ωB97X-D3(BJ) gives gaseous MoCl3(NMe2)⁻ (quartet, anion of: trichloro(dimethylamido)molybdenum) a widest Cl–Mo–N angle of 126 °.